DFT results

Within r2SCAN+rVV10, orthorhombic yttrium(III) selenide (space group Fddd) is found to have an electron effective mass along the b axis of 0.34 mₑ, an a-axis electron effective mass of 0.46 mₑ and an electron mass parallel to the c-axis of 0.49 mₑ. orthorhombic Sc2SrTe4 (space group Pnma) was studied in r2SCAN+rVV10, where its electron effective mass along the b axis equals 0.28 mₑ, its electron mass parallel to the c-axis equals 1.0 mₑ and its a-axis electron effective mass equals 1.5 mₑ. Within r2SCAN+rVV10, K4AuICl2 (space group P2/m) is found to have an electron effective mass along the b axis of 0.31 mₑ, an effective mass mn* for electrons 8° away from the a axis of 0.77 mₑ and an electron effective mass at 8° from the normal to the ab plane of 2.3 mₑ. orthorhombic HgMg2S3 (space group Fdd2) was studied in r2SCAN meta-GGA, where its a-axis electron effective mass equals 0.25 mₑ, its electron mass parallel to the c-axis equals 0.29 mₑ and its electron effective mass along the b axis equals 0.30 mₑ. Within r2SCAN+rVV10, monoclinic Ba6S2SeTe3 (space group C2/m) is found to have an electron effective mass at 4° from the normal to the ab plane of 0.43 mₑ and an electron effective mass perpendicular to that direction of 0.41 mₑ. monoclinic SSe2Zr (space group P21/m) was studied in r2SCAN+rVV10, where its me* (⊥ bc) equals 0.19 mₑ, its electron mass parallel to the c-axis equals 1.0 mₑ and its electron effective mass along the b axis equals 2.1 mₑ. triclinic Mg2NaO10V3 (space group P-1) was studied in r2SCAN meta-GGA, where its effective mass mn* for electrons 5° away from the a axis equals 19 mₑ. CsCd2MnBr8 (space group P-1) was studied in r2SCAN+U+rVV10, where its electron effective mass at 2° from [1−10] equals 1.2 mₑ and its me* at 5° from c equals 16 mₑ.